Computed values

Ni$_{5}$PdFe$_{2}$ [Pmmm]
functional: EAM (force field)
G$_{VRH}$: 58.14 GPa
E$_{VRH}$: 154.6 GPa
Poisson's ratio (Hill): 0.330
polycrystalline longitudinal elastic wave velocity v$_{l}$: 5.010 km/s
S-wave velocity of the polycrystalline material: 2.527 km/s
Debye temperature derived from elastic moduli: 371.9 K